Computed values

oxidation of the Si-Si bond in the silicon cluster model SiH2F-SiH3 by aqueous H2O2/NH3, 3 extra waters included explicitly, relative to the preassociated etchant at 1 M, multistep oxidation path
functional: PBE0-D3(BJ)/SMD//B3LYP-D4
remark: this method missed its lab check
free energy of activation ΔG_act (25 °C, max. rise from reactants or any prior minimum): 23.8 kJ/mol
log10 of the reaction rate per bond in 1/s from the Eyring equation at 25 °C with the preassociated etchant complex at 1 M: 8.6

Ti-O bond breaking by OH⁻(aq) in TiO2 modeled as a Ti(OH)3-OTi(OH)3 cluster, microsolvated with 1 extra H2O, 1 mol·L⁻¹ etchant, hydrolysis mechanism
functional: LC-ωPBE-D3(BJ)/SMD//B3LYP-D4
remark: this method missed its lab check; the metal has fewer neighbors than in many solids, so may react far more easily than its film; the metal may hold too few waters; with so few waters the barrier may be far off; ωB97M-V's barriers on metals are below measured ones; forms with a further bridge, which can be much lower, were left out
free energy of activation ΔG_act (25 °C, max. rise from reactants or any prior minimum): 30.1 kJ/mol
log10 of the pseudo-first-order Eyring rate constant per bond in s⁻¹ at 25 °C and 1 mol/L etchant: 7.5

aqueous cleavage of the Si-O bond of Si(OH)3-OAs(OH)2 (a cluster model of arsenic-doped oxide) by OH⁻ with N(CH3)4⁺, 3 extra explicit H2O, [preassociated etchant] = 1 M, associative alternative to the lowest-energy path found
functional: LC-ωPBE-D3(BJ)/SMD//B3LYP-D4
remark: this method missed its lab check
free energy of activation ΔG_act (25 °C, max. rise from reactants or any prior minimum): 55.6 kJ/mol

Si-N bond-breaking reaction in wet etching of silicon nitride (modeled as a Si(NHSiH3)(NH2)2-NH2 cluster) by aqueous OH⁻ with N(CH3)4⁺, reactants plus 3 explicit H2O, preformed etchant complex conc. 1 M, associative mechanism
functional: ωB97M-V/C-PCM//B3LYP-D4
remark: this method missed its lab check; ωB97M-V's Si-N barriers are far below those from measured etch rates
free energy of activation ΔG_act (25 °C, max. rise from reactants or any prior minimum): 76.9 kJ/mol
log10 of the reaction rate per bond in 1/s from the Eyring equation at 25 °C with the preassociated etchant complex at 1 M: -0.7

rupture of the Si–N linkage of SiF3–NHSi(OH)3 (a molecular model of silicon nitride) on reaction with the F⁻ ion in water, 3 additional explicit H₂O, etchant at 1 mol L⁻¹, associative reaction path
functional: ωB97M-V/C-PCM//B3LYP-D4
remark: this method missed its lab check; ωB97M-V's Si-N barriers are far below those from measured etch rates
free energy of activation ΔG_act (25 °C, max. rise from reactants or any prior minimum): 49.4 kJ/mol
log10 of the pseudo-first-order Eyring rate constant per bond in s⁻¹ at 25 °C and 1 mol/L etchant: 4.1

H3PO4 attack on a Zr(OH)3-OZr(OH)3 cluster representing ZrO2 with Zr–O bond rupture in aqueous medium, 4 extra explicit H2O, [etchant] = 1 M, incoming ligand coordinates to the metal first
functional: LC-ωPBE-D3(BJ)/SMD//B3LYP-D4
remark: this method missed its lab check; a lower path may exist; the metal has fewer neighbors than in many solids, so may react far more easily than its film; the metal may hold too few waters; ωB97M-V's barriers on metals are below measured ones; forms with a further bridge, which can be much lower, were left out
Δ‡G at 25 °C (greatest increase from the reactants or any preceding local minimum, counting those off the path): 60.3 kJ/mol
log10 of the pseudo-first-order Eyring rate constant per bond in s⁻¹ at 25 °C and 1 mol/L etchant: 2.2

Si–O bond cleavage in Si(OH)2F-OSiH3 (a cluster model of SiO2) by F⁻ in aqueous solution, 1 M etchant, no further explicit water, associative path
functional: ωB97M-V/C-PCM//B3LYP-D4
remark: this method missed its lab check; with so few waters the barrier may be far off
free energy of activation ΔG_act (25 °C, max. rise from reactants or any prior minimum): 67.7 kJ/mol
log10 of the pseudo-first-order Eyring rate constant per bond in s⁻¹ at 25 °C and 1 mol/L etchant: 0.9

zirconium silicate model compound SiF3-OZr(OH)3 undergoing neutral Si–O hydrolysis in aqueous medium, in pure water, 3 extra waters treated explicitly, associative pathway other than the most favorable one found
functional: ωB97M-V/C-PCM//B3LYP-D4
remark: this method missed its lab check; the metal has fewer neighbors than in many solids, so may react far more easily than its film; the metal may hold too few waters; forms with a further bridge, which can be much lower, were left out
free energy of activation ΔG_act (25 °C, max. rise from reactants or any prior minimum): 46.9 kJ/mol

HF attack on a Zr(OH)3-OZr(OH)3 cluster representing ZrO2 with Zr–O bond rupture in aqueous medium, 6 further explicit waters, etchant at 1 mol/L, a second alternative to the lowest path found, a path on which the metal first binds the new group
functional: LC-ωPBE-D3(BJ)/SMD//B3LYP-D4
remark: this method missed its lab check; the metal has fewer neighbors than in many solids, so may react far more easily than its film; the metal may hold too few waters; ωB97M-V's barriers on metals are below measured ones; forms with a further bridge, which can be much lower, were left out
free energy of activation ΔG_act (25 °C, max. rise from reactants or any prior minimum): 53.1 kJ/mol

the aqueous oxidation of the Ga-P bond of Ga(OH)2(H2O)-PH2 (a cluster model of GaP) by Cl2, 3 further explicit waters, etchant at 1 mol/L, multistep oxidation
functional: ωB97M-V/C-PCM//B3LYP-D4
remark: this method missed its lab check; rough, as its top isn't a saddle; the metal has fewer neighbors than in many solids, so may react far more easily than its film; the metal may hold too few waters; ωB97M-V's barriers on metals are below measured ones
free energy of activation ΔG_act (25 °C, max. rise from reactants or any prior minimum): 1.1 kJ/mol
log10 of the pseudo-first-order Eyring rate constant per bond in s⁻¹ at 25 °C and 1 mol/L etchant: 12.6

cluster-model (Si10, H-capped, (100)-like) edge SiH(OH)-Si bond under oxidation by H2O2 with HCl in aqueous solution, 3 extra waters included explicitly, relative to the preassociated etchant at 1 M, multistep oxidation path
functional: PBE0-D3(BJ)/SMD//B3LYP-D4
remark: this method missed its lab check
free energy of activation ΔG_act (25 °C, max. rise from reactants or any prior minimum): 94.8 kJ/mol
log10 of the reaction rate per bond in 1/s from the Eyring equation at 25 °C with the preassociated etchant complex at 1 M: -3.8

H3PO4 attack on a Ti(OH)F2-OTi(OH)3 cluster representing TiO2 with Ti–O bond rupture in aqueous medium, 3 extra explicit H2O, [etchant] = 1 M, incoming ligand coordinates to the metal first
functional: ωB97M-V/SMD//B3LYP-D4
remark: this method missed its lab check; the metal has fewer neighbors than in many solids, so may react far more easily than its film; the metal may hold too few waters; ωB97M-V's barriers on metals are below measured ones; forms with a further bridge, which can be much lower, were left out
free energy of activation ΔG_act (25 °C, max. rise from reactants or any prior minimum): 55.5 kJ/mol
log10 of the pseudo-first-order Eyring rate constant per bond in s⁻¹ at 25 °C and 1 mol/L etchant: 3.1

aqueous-phase reaction of F⁻ with SiF3-SiH2SiH3 (Si cluster model) that breaks the Si-Si bond, 3 added explicit waters, c(etchant) = 1 mol/L, associative path instead of the lowest path located
functional: ωB97M-V/SMD//B3LYP-D4
remark: this method missed its lab check; rough, as a constrained structure stands in for a saddle
free energy of activation ΔG_act (25 °C, max. rise from reactants or any prior minimum): 76.3 kJ/mol

aqueous SiH(SiH3)(OH)-SiH3 + H2O reaction assisted by NH3 (Si–Si cleavage in a cluster model of silicon), 3 additional explicit H₂O, etchant at 1 mol L⁻¹, associative reaction path
functional: r2SCAN-D4/SMD//B3LYP-D4
remark: this method missed its lab check
free energy of activation ΔG_act (25 °C, max. rise from reactants or any prior minimum): 51.8 kJ/mol
log10 of the pseudo-first-order Eyring rate constant per bond in s⁻¹ at 25 °C and 1 mol/L etchant: 3.7

aqueous Si(SiH3)3-SiH3 + H2O reaction assisted by H3PO4 (Si–Si cleavage in a cluster model of silicon), 3 additional explicit H₂O, etchant at 1 mol L⁻¹, alternative pathway (direct, no adduct) rather than the lowest found
functional: r2SCAN-D4/SMD//B3LYP-D4
remark: this method missed its lab check
free energy of activation ΔG_act (25 °C, max. rise from reactants or any prior minimum): 176.6 kJ/mol

aqueous cleavage of the Si-C bond of SiF3-CH2OH (a cluster model of a low-k film, as made or after a plasma) by F⁻, 3 additional explicit H₂O, etchant at 1 mol L⁻¹, associative reaction path
functional: PBE0-D3(BJ)/SMD//B3LYP-D4
remark: this method missed its lab check
free energy of activation ΔG_act (25 °C, max. rise from reactants or any prior minimum): 120.5 kJ/mol
log10 of the pseudo-first-order Eyring rate constant per bond in s⁻¹ at 25 °C and 1 mol/L etchant: -8.3